Calculated properties

WOCl₂_ads → WCl₂_ads + O_ads on silicon-terminated tetragonal WSi₂(112); rev-vdW-DF2; tungsten-oxygen distance in the activated complex (bond being broken) 2.31 angstrom; magnitude of the imaginary vibrational wavenumber at the saddle point, slab kept rigid 168 cm^-1; net adsorbate charge at the transition state from Bader analysis -2.16 e; ΔZPE‡ (forward) -0.02 eV